First-principles data

[RPBE on r2SCAN geometries] Li atom occupying an Zr site in amorphous Ru50Zr50, avg. over sites (remark: not checked against measurements; a learned potential made the glass; only 1 site gave a value; sites were chosen for an easy hop of the host's atom): energy gained on bringing a Zr vacancy from far away to a neighbouring site = -0.02 eV
[LAK on r2SCAN geometries] non-crystalline In-Zn oxide of metal composition In:Zn = 1:2, O atom (bonded to 1 In and 3 Zn; 3.15 Å from the defect) at an O vacancy (charge 0; the missing O was bonded to 2 In and 1 Zn; nearest metals Zn at 1.6 Å, In at 1.7 Å, In at 1.8 Å, In at 3.3 Å and Zn at 3.6 Å) (remark: such values missed their lab check; a learned potential made the glass): ¹⁷O quadrupole coupling constant (C_Q) = 2.15 MHz
[PBEsol] alpha-cristobalite SiO2 (101) surface carrying 4.9 × 10¹⁴ single silanols/cm², band of the symmetric C-H stretch of CH3 bonded to Si (3 modes per cell) at the reacting site before the step O-SiMe3* + MoO2Cl2 → O-MoO2Cl* + SiMe3Cl (earlier: SiMe3(NMe2) binds at O-H and loses NMe2 as HNMe2), simulation cell of 1.6 nm² (remark: such values missed their lab check in r2SCAN+rVV10): harmonic vibrational frequency (intensity-weighted average) = 2945 cm⁻¹
[LAK on r2SCAN geometries] non-crystalline In-Ga oxide of metal composition In:Ga = 1:1, O atom (bonded to 3 In and 1 Ga; 3.85 Å from the defect) at an O vacancy holding two H (charge 0; as two H on metals; the missing O was bonded to 2 In and 2 Ga; nearest metals Ga at 2.2 Å, Ga at 2.2 Å, In at 2.3 Å, In at 2.8 Å and In at 3.4 Å) (remark: such values missed their lab check; a learned potential made the glass): ¹⁷O quadrupole coupling constant (C_Q) = 2.37 MHz
[rev-vdW-DF2] the reaction SiH3CH3* → CH3* + SiH3* on Si-terminated tetragonal WSi2(112) precovered with 4.0 N(CH3)2 per nm², 1.24 nm² cell (remark: not checked against measurements): surface reaction energy ΔE, each adsorbate in its own cell = -0.44 eV
[HSE06-D3//r2SCAN+rVV10] aniline adsorbed on bare GaP(110), coverage 0.80 per nm², intact (remark: the same calculation in r2SCAN+rVV10 missed its lab check): ΔE_ads (negative means binding) = -1.54 eV
[r2SCAN] tetragonal Ti2CN in I41/amd, no. 141, La diffusion via vacancies, ordered-alloy cell, substitutional defect at Ti as a complex with a Ti monovacancy: Bader charge on La at the saddle point = 1.57 e, magnetic moment of La at the transition state = 0 μB, relaxation volume ΔV_rel at the transition state = 22.9 Å³, nearest lanthanum-nitrogen distance at the transition state = 2.27 Å, nearest lanthanum-carbon distance at the transition state = 2.33 Å
[r2SCAN on HSE06 geometries] wurtzite GaN in P63mc, Fe on Ga's site next to S on N's site, charge 0, spin 2, about Cs symmetry, nucleus: N with 4 Ga at 1.96 to 1.97 Å, 2.8 Å from the atom with the most spin: quadrupolar coupling constant C_Q for nitrogen-14 = 0.15 MHz, site spin magnetisation (Voronoi-cell integration) = 0.029 electrons
[PBEsol ΔSCF on HSE06 geometries] nitrided SiO2 on Si0.75Ge0.25(110) strained to Si, Si atom (bonded to 1 O at 1.62 Å, 1 N at 1.75 Å and 2 Si at 2.30 to 2.39 Å; 1.8 Å from the defect's centre; 0.8 Å into the Si0.75Ge0.25 from the interface) at an N dangling bond (backed by two Si) (charge 0; spin moment 1 μB; 0.2 Å into the Si0.75Ge0.25 from the interface) in a stack (remark: atoms' shifts narrowly missed their lab check; one small model of the interface; the defect has rebonded away from its first site; the frozen core made Si's shifts 12% too large in test molecules): silicon 2p chemical shift excluding final-state screening, referred to the average photoemission line inside the Si0.75Ge0.25 without the defect = 0.58 eV, Si 2p final-state shift vs. the average peak position in the interior of the pristine Si0.75Ge0.25 = 0.61 eV
[r2SCAN+rVV10 + transition-state theory with a kT/h prefactor] V_O near the interfaces of SiO2 on polar-terminated Al0.25Ga0.75N, 3.0 Å into the amorphous SiO2 from interface 1, the metal face, (0001), of Al0.25Ga0.75N against SiO2, total charge 0, reaction: Si-Si + H2O → Si-OH + H-Si (remark: one path at one site in one model; may include a change elsewhere in the stack; not checked against measurements): log₁₀ of the forward reaction rate (s⁻¹) including zero-point energy at 125 °C = -28.1, log₁₀ of the forward reaction rate (s⁻¹) including zero-point energy at 400 °C = -11.1, log10 k_r (s⁻¹, ZPE-corrected, T = 125 °C) = -21.0, log10 k_r (s⁻¹, ZPE-corrected, T = 400 °C) = -6.9
[DD-PBE0 on HSE06 geometries] monoclinic HfO2 in P21/c, Sn on Hf's site next to interstitial Cu, charge 0, spin 1/2, about C1 symmetry (remark: this charge is never the stable one): total copper spin population = 0.09 electrons, total hafnium spin population = 0.06 electrons, total oxygen spin population = 0.50 electrons, total tin spin population = 0.35 electrons
[CCSD(T)//ωB97X-D3(BJ)] gas-phase dissociative electron attachment e⁻ + SiPhCl3 → SiPhCl2⁻ + Cl (remark: not checked against measurements): 0 K thermochemical threshold energy = 2.35 eV
[PBEsol] a-InGaZnO4 surface at a coverage of 6.9 OH/nm², band of the bend of OH bonded to Ga and In (the higher in wavenumber of 2 such; one mode per cell) at the reacting site after the step O-GaMe2* + H2O → O-GaMe(OH)* + CH4 (earlier: GaMe3 binds at O-H and loses Me as CH4), simulation cell of 1.2 nm² (remark: such values missed their lab check in r2SCAN+rVV10; one small patch, and a learned potential made the glass; the product may have lower forms): harmonic frequency ω = 1013 cm⁻¹
[r2SCAN+rVV10//rev-vdW-DF2] reaction Ni(Me-amd)2(g) + 2/5 (CH3)3CNH2(g) → Ni(s) + 16/5 CH3NHCHCH2(g) + 3/5 N2(g), Me-amd: N,N'-dimethylacetamidinate (remark: this method missed its lab check, putting depositions too far uphill): reaction energy (electronic) = 1.30 eV, reaction free energy ΔG(T = 200 °C, p_i = 1 bar for each gas) = -0.58 eV, reaction free energy ΔG(T = 300 °C, p_i = 1 bar for each gas) = -0.95 eV, reaction free energy ΔG(T = 400 °C, p_i = 1 bar for each gas) = -1.32 eV
[r2SCAN molecular dynamics] AlN(0001) with NH2 on three in four of the top Al atoms and NH3 on the rest, one impact of a neutral 50 eV Ar atom, incident along the normal, on a line that passes 0.88 Å from H 0.5 Å above the top and 0.77 Å from H 0.3 Å above the top, slab at 0 K (remark: one trajectory, not a mean): peak recoil kinetic energy of any single H atom in the slab = 2.74 eV
[r2SCAN] Ba/Nb co-doped tetragonal ZrO2 (P42/nmc) with 6.25% Ba and 12.5% Nb on the cation sites, cell and ions relaxed to zero stress, single Zr26Nb4Ba2O64 SQS cell (remark: the same calculation in r2SCAN+rVV10 missed its lab check; the tetragonal cell is distorted, and is tetragonal only on average; the cell is held, and may deform if free): mean static relative permittivity at constant strain = 37.3, ε_min^S (static, smallest principal value) = 20.0, intermediate principal static κ at fixed strain = 38.1, highest principal static relative permittivity at constant strain = 53.8